C replacing Si near the interface between nitrided SiO2 and the 4H-SiC(11-20) substrate (3.7 Å inside the 4H-SiC as measured from interface 1, site with 4 bonds to C) was studied in hybrid DFT (HSE06) (remark: one site in one model; one charge is only metastable; this method missed its lab check), where its thermodynamic transition level ε(0/-1) relative to the 4H-SiC valence band maximum equals 3.18 eV, its 0/-1 transition level below the CBM of 4H-SiC equals -0.04 eV, its trap energy ET − EV for the 0/-1 transition, with respect to the a-SiO2 valence band equals 5.71 eV, its (0/-1) charge transition level below the CBM of amorphous SiO2 equals 1.76 eV, its thermodynamic transition level ε(-1/-2) relative to the 4H-SiC valence band maximum equals 3.40 eV and its -1/-2 transition level below the CBM of 4H-SiC equals -0.26 eV.